At the r2SCAN+rVV10 level, a neutral iodine-on-bromine antisite (5-fold site) in Rb2MoBr5I in I4mm (simulation box of 36 atoms) shows a density of electronic states g(E) within roughly 0.4 eV on either side of the Fermi level of 0.386 states/eV per atom, a spin polarization P close to the Fermi level of 96.46 %, a total spin moment ms of the cell of 8 μB and a largest on-site spin moment of 1.722 μB.

According to HSE, lead replacing aluminum (site 1 of 3) in Ni4AuAl3 in P4/mmm (1-in-12 replacement) has a density of electronic states g(E) within roughly 0.4 eV on either side of the Fermi level of 0.353 states/eV per atom.

At the HSE level, hafnium replacing tantalum (site 3 of 3) in TiTaC2 in P4mm (1-in-12 replacement) shows a density of electronic states g(E) within roughly 0.4 eV on either side of the Fermi level of 0.219 states/eV per atom.

At the LDA level, phosphorus replacing nitrogen in antiperovskite Cr3GaN (1-in-8 replacement) shows a density of electronic states g(E) within roughly 0.4 eV on either side of the Fermi level of 1.124 states/eV per atom.

According to r2SCAN+rVV10+SOC, Pt10CdSbSi2 in I4/mmm has a density of electronic states g(E) within roughly 0.4 eV on either side of the Fermi level of 0.301 states/eV per atom and an excess enthalpy over a mechanical mixture of P4/mmm Pt5CdSi and P4/mmm Pt5SbSi of -42.32 meV atom⁻¹.

At the rVV10 level, sulfur replacing selenium (next to 1 Ir and 2 Sn) in IrSnSe4 in C2/m (1-in-24 replacement) shows a density of electronic states g(E) within roughly 0.4 eV on either side of the Fermi level of 0.633 states/eV per atom.

At the GGA-PBEsol level, Ge substituting for Si (site 1 of 2) in Ba2NiSi3 in P-62m (1 in 18) shows a density of electronic states g(E) within roughly 0.4 eV on either side of the Fermi level of 0.387 states/eV per atom.

According to MS-B86bl, trigonal erbium trihydride has a density of electronic states g(E) within roughly 0.4 eV on either side of the Fermi level of 0.800 states/eV per atom, a spin polarization P close to the Fermi level of -97.53 % and a largest on-site spin moment of 2.855 μB.